DFT results

rev-vdW-DF2 gives Te2Se (P6_3mc, No. 186) (+3% uniaxial strain along [0001]) an average electron effective mass of 0.09 m_0.

MACE-MPA-0 (machine-learned potential) gives TaTi3C2Si2 (Pmm2) (at 9 GPa) a volume per atom of 12.9 Å³/atom.

GFN1-xTB (tight binding) predicts that InP (P6_3/mmc, No. 194) has a B_0 of 92 GPa. Measurements on InP (zincblende, F-43m) find a bulk modulus of 71.1 GPa (ultrasonic).

DFT-HSE06 gives PbHg3SSe3 (P3m1, No. 156) a volume per atom of 30.9 Å³/atom.

DFT-PBEsol predicts that Ni3ZnO7 (R-3, No. 148) has an average electron effective mass of 1.68 m_0.

DFT-r2SCAN gives Mg2Sc2Hf (I4/mmm, No. 139) an E_f of -0.05 eV per atom.

HSEsol predicts that TaAl5 (R32, No. 155) has a volume per atom of 15.9 Å³/atom.

DFT-PBEsol predicts that PbSi3 (Pmmn, No. 59) has a volume per atom of 24.2 Å³/atom.

DFT-PBEsol gives LiAgHgSnS3Te (Cm) an energy relative to the ordered P1 structure of 37.81 meV atom⁻¹.

DFT-PBEsol gives Ba3ZrHf2O9 (P4/mmm, No. 123) (at 3 GPa) a volume per atom of 14.1 Å³/atom.

DFT-PBEsol gives Ca5Ga4Ge (P4/mmm, No. 123) an E_f of -0.47 eV per atom.

DFT-HSE06 predicts that TaPd8 (I4/mmm) has a B_0 of 190 GPa.